{"compound": "C2 Mo1 Nb1", "space_group": "No. 164", "system": "neutral Nb antisite on the Mo site, 36-atom cell, from the pure elements", "method": "rev-vdW-DF2", "remark": "doubtful: it includes the strain energy of another functional's geometry", "formation energy [eV]": -0.49}
{"compound": "Hf1 Pt1 Si2", "space_group": "No. 26", "system": "neutral Si vacancy defect (next to 4 Hf, 2 Pt and 4 Si), 32-atom cell, from the pure elements", "method": "DFT-r2SCAN", "formation energy [eV]": 2.04}